First-principles data

formula, symmetry, system, method, calculated bandgap energy [eV]
Y4Cu4O4Se3S, I4mm, -, HSE06 hybrid DFT, 2.45
Na2Li2CaBi2, "R-3m, no. 166", "(11-20)-oriented surface, 4.9 Å thick film", r2SCAN meta-GGA, 0.68
ErCuGe, "P63mc, no. 186", -, HSE06 hybrid DFT, 0.00
ZnAlInSiN4, "I-4, no. 82", -, HSE06 hybrid DFT, 3.48
TiCo3, "P63/mmc, no. 194", "(0001)-oriented surface, 10.3 Å thick film", PBEsol+DMFT, 0.00
Sn4BiTe5, I4/m, "(110) surface, 21.1 Å film", DFT (PBEsol), 0.00
Ta2Ni3, "P4/nmm, no. 129", -, TM, 0.00
CuFeSb, -, "(100) film, about 8 Å thick, with Mn for the outermost Cu", DFT (PBEsol), 0.00